First-principles data

trigonal Mo2S3Te (#164), P3m1 order with 5% unlike pairs | r²SCAN (remark: doubtful: it includes the strain energy of another functional's geometry) | energy relative to the P3m1 order with 14% unlike pairs 4.282 meV/atom
trigonal NbMoCSi (#156), P3m1 order with 57% unlike pairs | rSCAN (remark: doubtful: it includes the strain energy of another functional's geometry) | energy relative to the P3m1 order with 14% unlike pairs -2.718 meV/atom